We ran rev-vdW-DF2 on a SiCl4 adsorbate on Si-terminated TaSi2(10-12) bearing 6.5 Br atoms nm⁻² (slab area 1.53 × 10⁻¹⁴ cm² per cell) (remark: this method missed its lab check on clean surfaces) and found that its adsorption energy E_ads (negative = bound) is -0.35 eV and its change in adsorbate binding energy from the clean surface (positive = weakened, negative = strengthened) is 0.06 eV. We ran DFT-r2SCAN on interstitial Zn at the Ga-core 90° Lomer dislocation in GaAs in No. 216 (Burgers vector 1/2⟨110⟩, line along ⟨110⟩, glide plane (001), core structure: 5/7 ring, one defect per 16.0 Å of line) (remark: this method missed its lab check in Si; may be much too strong, as the cell's other dislocations add to the shear; the crystal between the cell's cores is strongly sheared) and found that its Eb to the dislocation (q = 0, Eb > 0 attractive) is 1.66 eV. We ran HSE06 on r²SCAN geometries on an O atom (bonded to 3 In and 1 Zn at 2.01 to 2.29 Å) in amorphous In-Ga-Zn oxide (In:Ga:Zn = 5:1:3) (defect-free, quenched sample 5) (remark: such values missed their lab check; a learned potential made the glass) and found that its ¹⁷O quadrupole coupling constant (C_Q) is 2.09 MHz. When Pt interstitial inside the layer of free-standing monolayer 2H-MoTe2 is calculated with DFT-HSE06 (remark: not checked against measurements), the binding energy of the free neutral atom to the sheet (positive if bound) is 3.20 eV. When the gas-phase abstraction HfI4 + GeH3 → HfI3 + GeH3I is calculated with PBE0-D3(BJ)//ωB97X-D3(BJ) (remark: the same calculation in ωB97M-V missed its lab check on activation energies; the saddle lies below the separated products; part of the path wasn't followed, so the barrier may be higher; strong spin-orbit coupling is left out), the transition-state enthalpy at 298 K (relative to the separated reactants, doublet path) is 37.7 kJ/mol. When the reaction Zn-O + H2S → Zn-SH + H-O of one molecule with one Zn-O bond in amorphous InGaZnO4 (at the bond with the lowest transition state found) is calculated with r²SCAN on r²SCAN+rVV10 geometries (remark: barely checked against measurements; a learned potential made the glass; probably about 0.2 eV too low, to judge by coupled cluster on molecules; the search is unsure in glasses with a metal; the molecule may have easier ways to react; the attacked bond doesn't fully break; includes the molecule's move from another atom, where it may react more easily), the E_act with respect to the molecule's most favorable state next to the bond is 0.18 eV. When GaMe3 adsorbed on bare 4H-SiC(11-20) (coverage 0.93 per nm², intact) is calculated with r²SCAN+rVV10 (remark: partly dissociated, with a bond stretched by over 18%; at best metastable, as a reacted form is lower in r2SCAN+rVV10), the distortion energy of the surface on adsorption is 1.41 eV, the adsorbate distortion energy is 7.06 eV, the interaction energy of the deformed adsorbate and surface is -11.10 eV and the non-local dispersion part of the adsorption energy is -0.48 eV. We ran DFT-r2SCAN on boron on the niobium site in B-Nb2O5 in No. 15 (remark: this charge state isn't settled) and found that its Q_Bader(B), q = +4 is 2.44 e. We ran DFT-r2SCAN on Sc at the Σ13 (431) symmetric tilt grain boundary about [-111] in bcc Mo (solute concentration at the boundary of 1 atom/1.01 nm²) (remark: only its sign was checked against measurements) and found that its solute-induced change in the work of separation per solute atom in the Rice-Wang model, solute staying where cleavage leaves it (negative = embrittling) is -0.36 eV and its change in work of separation per area, solute retained at the site exposed by cleavage is -0.06 J/m². We ran DFT-r2SCAN on H_i in a-In-W-Zn-O (In:W:Zn = 3:1:2) (Fermi energy at EC, chemical potential set by ½H2) (remark: a learned potential made the glass; not checked against measurements; single trapped electrons weren't searched, and may be lower in hybrids) and found that its SD over samples of the formation energy at the ground-state site, q = +1 is 0.19 eV and its standard deviation σ over samples of the formation energy E_f(q = -1) at each sample's most stable site, with q = -1 limited to hydride geometries is 0.20 eV. We ran rev-vdW-DF2 on an ordered monolayer of the sulfonic acid C6H6O3S (R-SO3H → RSO3* + H*, R = phenyl, H* on a surface anion) on bare α-Al2O3(1-102) (4.11 molecules per nm², 2 per cell) (remark: this kind of calculation missed its lab check) and found that its adlayer thickness from the outermost atom of the uncoated surface to that of the adsorbates, disregarding hydrogen is 5.9 Å. We ran HISS on V_O defect in the interface region of HfO2 on GaN(0001) (3.0 Å inside the a-HfO2 layer, measured from interface 1 with the Ga-face (0001) of GaN, site bonded to 3 Hf atoms, with the Fermi level at the GaN VBM and the O2 molecule as the chemical-potential reference) (remark: one site in one model; not checked against measurements) and found that its formation energy of the defect with charge q = 0 is 6.20 eV. When the tin–zinc complex (Sn_{In}–Zn_{In}) in bixbyite In2O3 (charge +1, spin 1/2, on the In site with 6 O at a mean 2.19 Å and the In site with 6 O at a mean 2.19 Å, about C1 symmetry, nucleus: In with 6 O at 2.12 to 2.29 Å, 4.79 Å from the atom with the most spin) is calculated with DD-PBE0 on HSE06 geometries (remark: a lower, rearranged state exists), the indium-115 quadrupole coupling constant eQV_zz/h is -108 MHz and the ∫(ρ↑ − ρ↓) dV over the atom's Voronoi cell is 0.000 electrons. When the gas-phase dissociative ionization e⁻ + P(SiMe3)Cl2 → P(SiMe3)Cl + Cl⁺ + 2 e⁻ is calculated with PBE0-D3(BJ)//ωB97X-D3(BJ) (remark: not checked against measurements), the thermodynamic threshold energy at 0 K is 16.34 eV. When Pbcn-phase HfO2 with Sn substituting 6.25% of the cations (epitaxial constraint: polar phase (111), biaxial strain +2%, orientation of lowest energy for this phase, 1 SQS, Hf30Sn2O64) is calculated with r²SCAN+rVV10 (remark: not checked against measurements), the theoretical E_gap (counting any defect levels) is 5.03 eV. When [Sb(C2H4NO2)2(OH)(H2O)](aq) (distorted pentagonal pyramidal, singlet, ligand bound by 2 amine N and 2 carboxyl O; ligand, in any protonation state: glycinate) is calculated with B3LYP-D4/C-PCM with no outer waters, the highest harmonic vibrational frequency is 3826 cm⁻¹. We ran ωB97X-D3(BJ) on gaseous Sn(CH3O)4 and found that its molecular dipole moment is 0.01 D. We ran r²SCAN-D4//ωB97X-D3(BJ) on the post-reaction complex of the ligand exchange WH3(O)Cl + AlH3 → WH4(O) + AlH2Cl in the gas phase (singlet spin state) (remark: not checked against measurements) and found that its relative enthalpy ΔH at 298 K (isolated reactants taken as zero) is -160.1 kJ/mol. When the band of the Mo-Cl stretch of Cl bonded to Mo (one mode per cell) at the reacting site after the step MoO2Cl2 → MoO2Cl* + Cl* on bare W(110) (1.1 nm² cell) is calculated with r²SCAN+rVV10 (remark: such values missed their lab check in r2SCAN+rVV10; the product may have lower forms), the harmonic normal-mode frequency is 376 cm⁻¹. When antipolar Pbca ZrO2 co-doped with 6.25% Sc on the cation sublattice and 3.12% H on the anion sublattice (zero stress, one Zr30Sc2O62H2 special quasirandom structure (SQS)) is calculated with HSE06 on r²SCAN+rVV10 geometries (remark: not checked against measurements), the energy difference from the polar Pca2_1 phase, E − E(Pca2_1) is -5.9 meV per formula unit. We ran HSE06-D3//r²SCAN+rVV10 on BF3 adsorbed on fluorinated rutile SnO2(110), with 4.7 terminal F and 4.7 bridging F per nm² (coverage 0.78 per nm², intact) (remark: not checked against measurements; depends on the slab's thickness) and found that its adsorption energy (negative if bound) is -0.33 eV. We ran DFT-r2SCAN on an In atom (bonded to 6 O; 2.61 Å from the defect) at interstitial H (charge +1; as a hydroxyl; nearest metals Ga at 2.4 Å, Ga at 2.5 Å, In at 2.6 Å, In at 2.6 Å and In at 2.7 Å) in indium gallium oxide (amorphous, 1 In per 1 Ga) (remark: not checked against measurements; a learned potential made the glass; without the cell's charged background, about 0.2 eV higher per unit of positive charge; with the core hole its sign may differ) and found that its In 1s BE shift (initial state only) vs. mean In BE of the defect-free film is -0.45 eV and its In 1s BE shift (initial state only, same atom, defective minus pristine) is 0.08 eV. We ran r²SCAN ΔSCF on an O atom (neighbours Zn at 2.05 Å (which has 5 O), In at 2.13 Å (6 O), In at 2.15 Å (6 O), In at 2.17 Å (6 O)) in indium zinc oxide (amorphous, 2 In per 1 Zn) (quenched, defect-free, sample ID 3) (remark: not checked against measurements; a learned potential made the glass) and found that its O 1s chemical shift in binding energy, referenced to the average of all O sites in the defect-free film is -0.03 eV. When Ru(CO) on Al/Ru-terminated RuAl(110) is calculated with optB88-vdW//rev-vdW-DF2 (remark: the same calculation in rev-vdW-DF2 missed its lab check; some starts fell apart, so it may be short-lived), the formation energy referenced to solid Ru and gas-phase CH4, H2O and H2 is 2.42 eV. When the nitrogen–vacancy complex (N_{O}–V_{O}) in rhombohedral perovskite AlLaO3 (charge state -1) is calculated with DFT-r2SCAN (remark: such values missed their lab check), the O 1s binding energy shift relative to defect-free bulk in the initial-state approximation (single atom 4.0 Å from the defect centre) is 0.02 eV. We ran rev-vdW-DF2 on an antiparallel GaSe-type AlSe/HfSe2 heterobilayer (AlSe on top) in AbC/BaaB stacking (stacking sequence read from the bottom up, capital letters denote anions, lattice-matched by strain) (remark: not checked against measurements; sensitive to the choice of valence shells) and found that its energy relative to AbC AccA stacking is 13.94 meV per unit cell and its d_int (distance between the layers' facing atomic planes) is 3.221 Å. When intermediate 2 for H3PO4-aided hydrolysis of the Si–O bond of SiF3–OSiF3, a cluster model of SiO2, in water (3 further explicit waters, etchant at 1 mol/L, associative path; at this point: adduct) is calculated with B3LYP-D4/C-PCM, the silicon–oxygen separation along the bond to the leaving group is 1.667 Å. We ran optB86b-vdW on r²SCAN geometries on V migration by the interstitial mechanism in Ti2CN in I41/amd (an ordered alloy) (remark: not checked against measurements) and found that its Em along [100] is 0.67 eV, its migration barrier in all three dimensions is 0.97 eV and its transition-state solution energy of V, highest saddle, vs. elemental bulk V is 7.84 eV. When an O atom (bonded to 1 In and 2 Ga at 1.86 to 2.09 Å) (the lower in coupling of 2 such) in indium gallium oxide (amorphous, 1 In per 2 Ga) (quenched, defect-free, sample ID 8) is calculated with HSE06 on r²SCAN geometries (remark: such values missed their lab check; a learned potential made the glass), the ¹⁷O quadrupole coupling constant (C_Q) is 2.37 MHz. When W_3/Gr (unreacted adsorbed state) is calculated with DFT-PBEsol (remark: the same calculation in r2SCAN+rVV10 missed its lab check), the energy change on going from the flat-lying to the heaped or upright form is -0.16 eV. We ran r²SCAN+rVV10 on iridium (100) surface, bare before adsorption, with 6.8 × 10¹⁴ Br atoms/cm² adsorbed (periodic surface cell, 1.18 nm² in area) and found that its average Bader charge on added Br atoms coordinated to 2 Ir is -0.26 e and its average Br-Ir distance for added Br with 2 bonded Ir neighbors is 2.526 Å. When an oxygen-on-nitrogen antisite in sinoite (Si2N2O) (spin-polarized, total moment 1 μB at charge state 0 and 0 μB at charge state -1, not the lowest-energy structure but a metastable one at charge state -1) is calculated with DFT-HSE06 (remark: one charge is never the lowest (negative U); such barriers missed their lab check, and real ones can be far lower), the classical electron-capture energy barrier from the crossing of the configuration-coordinate curves, initial charge 0 is 0.08 eV, the Eb (Marcus), electron capture, q = 0 is 0.07 eV, the classical barrier for hole capture at charge state -1 (configuration-coordinate diagram) is 2.13 eV and the Marcus barrier height for hole trapping at the defect with charge -1 is 1.49 eV.